When V2ZrSi2 (I4/mmm) (keeping the Co2ZrSi2 lattice) is calculated with PBEsol, the mean distance to the nearest neighbour is 2.322 Å and the mean distance from the V site to its 4 nearest neighbours is 2.288 Å.
When Cd3Zn5O8 (Amm2) (on the lattice of Mg3Zn5O8) is calculated with LDA, the mean distance to the nearest neighbour is 1.933 Å and the mean distance from the Cd site to its 4 nearest neighbours is 2.103 Å.